Calculated properties

With PBEsol, we obtain for the band of the torsion of OH bonded to Si (one mode per cell) at the reacting site before the step Zn-O-H* + HfCl4 → Zn-O-HfCl3* + HCl (earlier: ZnMe2 binds at O-H and loses Me as CH4, then H2O replaces the grafted group's Me with OH, releasing CH4) on hydroxylated (101) face of α-cristobalite SiO$_2$ with 4.9 OH nm⁻² present as single silanols (A$_{cell}$ = 1.6 nm²) (remark: not checked against measurements; rough, from few k-points) a per-cell infrared absorption intensity summed over x and y in the surface plane of 190 km/mol.
Calculations on Pca2₁ ZrO$_2$ with 3.12% Zn on cation sites, compensated by vacancies on 1.56% of O sites ((001)-oriented film at +2% epitaxial strain, biaxial, one Zr$_{31}$ZnO$_{63}$ special quasirandom structure, uniform switching in which polar layers become spacers and vice versa) with HSE06 on r²SCAN+rVV10 geometries yield a theoretical electronic band gap (at the transition state) of 5.07 eV.
With harmonic transition-state theory on r²SCAN+rVV10//rev-vdW-DF2, we obtain for Ir(CH$_2$CHCH$_2$)$_3$* dissociation to Ir(CH$_2$CHCH$_2$)$_2$(CH$_2$CCH$_2$)* + H* on CO/Ir(211) with 7.7 CO species/nm² (lateral cell area: 1.82 nm²) (remark: the same calculation in rev-vdW-DF2 missed its lab check on clean surfaces' barriers; may be too fast, as any rise to the separated fragments isn't counted) a base-10 logarithm of the forward reaction rate constant in s⁻¹ at 200 °C of 5.5, a base-10 logarithm of the forward reaction rate constant in s⁻¹ at 300 °C of 6.8 and a base-10 logarithm of the forward reaction rate constant in s⁻¹ at 400 °C of 7.7.
Calculations on a C atom (in CH2O; bonded to 2 H and O, and to Co of the surface) of the adsorbed product of the step OMe* → H2C=O* + H* (earlier: OMe is adsorbed alone) on clean Co(0001) (adsorbed at an areal density of 1.19/nm²) with r²SCAN ΔSCF on r²SCAN+rVV10 geometries (remark: not checked against measurements; the product may have lower forms) yield a core-level C 1s binding-energy shift (relative to C bonded to 3 H and O in gaseous MeOH, after adding the adsorbate-free surface's work function) of -3.04 eV, an initial-state part of the C 1s shift (relative to C bonded to 3 H and O in gaseous MeOH, after adding the adsorbate-free surface's work function) of 1.64 eV and a final-state (screening) part of the C 1s shift (relative to C bonded to 3 H and O in gaseous MeOH, after adding the adsorbate-free surface's work function) of -4.68 eV.
Calculations on an H atom (neighbours In at 1.75 Å (which has 4 O), Zn at 1.89 Å (4 O); nearest O at 2.25 and 2.69 Å) at an O vacancy holding two H (charge +2; as one H on metal and a hydroxyl; the missing O was bonded to 3 In and 1 Zn; nearest metals Zn at 1.7 Å, In at 2.0 Å, In at 2.6 Å, In at 3.0 Å and In at 3.6 Å) in amorphous ternary oxide containing indium and zinc in a mole ratio of 1 to 3 with r²SCAN (remark: such values missed their lab check, which had only other elements; a learned potential made the glass) yield a ²H C_Q of 0.068 MHz and an asymmetry η$_Q$ of the quadrupole coupling tensor of 0.12.
With optB88-vdW on rev-vdW-DF2 geometries, we obtain for an ordered monolayer of the alkyne C12H5F17 (R-C≡CH → RCC* + ½ H2, R = 1H,1H,2H,2H-perfluorodecyl) on bare Ru(0001) (2.65 molecules per nm², 1 per cell) (remark: not checked against measurements; noisy by about 0.05 eV) a bare-surface work function Φ$_0$ of 5.33 eV.
With harmonic transition-state theory on rev-vdW-DF2, we obtain for the reaction Sc(Me-amd)3* + H* → Sc(Me-amd)2* + HMe-amd* on Sc/Si-terminated ScSi(010) (axes c < a < b) (HMe-amd: N,N'-dimethylacetamidine, Me-amd: N,N'-dimethylacetamidinate) (remark: this method missed its lab check on barriers; the saddle is only one stage's, and another may be higher; DFT didn't follow the whole path) a log10 of the forward rate constant in s⁻¹ at 200 °C, per site at unit coverages of -3.4, a log10 of the forward rate constant in s⁻¹ at 300 °C, per site at unit coverages of -0.6, a log10 of the forward rate constant in s⁻¹ at 400 °C, per site at unit coverages of 1.4 and a log10 of the backward rate constant in site⁻¹ s⁻¹ at 300 °C and unit coverages of 4.1.
Calculations on a Sc$_{Al}$ center in sapphire (Al$_2$O$_3$) (charge +1, spin 1/2, about C1 symmetry, nucleus: Al with 5 O at 1.78 to 1.97 Å, 2.4 Å from the atom with the most spin) with r²SCAN on HSE06 geometries yield a ²⁷Al quadrupolar coupling constant of 5.94 MHz and a Voronoi spin population of the atom of 0.000 electrons.
Calculations on a 6-atom In cluster on the bare, p(2×2)-reconstructed Ge(100) surface with buckled dimers (non-reacted adsorption configuration) with HSE06+D3(BJ)//r²SCAN+rVV10 (remark: the same calculation in r2SCAN+rVV10 missed its lab check; the flat form isn't level) yield a ΔE(upright or heaped − flat-lying) of 0.74 eV.
Calculations on the band of the antisymmetric Mo-B stretch of B bonded to four Mo (mixed with the antisymmetric stretch of H bonded to B and Mo; one mode per cell) at the reacting site after the step BH3 → BH2* + H* on clean Mo(110) (A$_{cell}$ = 1.1 nm²) with PBEsol (remark: not checked against measurements; the product may have lower forms) yield a per-cell infrared absorption intensity for light polarized normal to the surface of 0.0 km/mol.
With HSE06 on r²SCAN geometries, we obtain for a Ga atom (bonded to 4 O; to 5 O without the defect; 2.03 Å from the defect) at an O vacancy (charge +2; the missing O was bonded to 3 Ga; nearest metals Ga at 1.9 Å, Ga at 1.9 Å, Ga at 2.0 Å, Ga at 3.1 Å and Ga at 3.2 Å) in Ga$_2$O$_3$ in the amorphous phase (remark: such values missed their lab check; a learned potential made the glass) a ⁷¹Ga quadrupolar coupling constant C_Q of 17.2 MHz.
With LAK on r²SCAN geometries, we obtain for an O atom (bonded to 4 In; 2.99 Å from the defect) at interstitial H (charge +1; as a hydroxyl; nearest metals In at 2.6 Å, In at 2.8 Å, In at 2.9 Å, In at 2.9 Å and In at 3.1 Å) in amorphous ternary oxide containing indium and zinc in a mole ratio of 5 to 1 (remark: such values missed their lab check; a learned potential made the glass) an oxygen-17 quadrupolar coupling C_Q of 3.04 MHz.